Simulation summary

1. V2Pt3 in Cmcm, on the lattice of V2Ni3: HSE03 density of states within about 0.2 eV of the Fermi energy 0.580 states/eV per atom
2. HfGa2CdO6 in P-6m2, no. 187: SevenNet-0 (machine-learned potential) average volume per atom 13.1 Å³ per atom